[r²SCAN] Mo4GaSe8 (I-4m2), S substituting for Se (3-fold site), 1 in 16 (remark: doubtful: the cells may differ in a second way, such as a distortion that only some of them made, so their differences needn't come from the stated change): a-axis lattice constant = 7.236 Å, c-axis lattice parameter = 10.23 Å, volumetric strain based on volume per atom = -0.324 %